When the etch step (*Ge)(*Si)(*SiCl)SiCl + Cl(g) → (*Si)(*SiCl)SiCl2 + *Ge• (Cl• breaking the Si-Ge back bond, from the Si side; Ge in place of one of the site's Si neighbours) on Si(100)-(2×1):Cl with one Cl on each dimer atom (1.18 nm² cell) is calculated with r2SCAN+rVV10 (remark: other bonds change too), the length of the Si–Cl bond formed in the reaction, in the product geometry is 2.07 Å.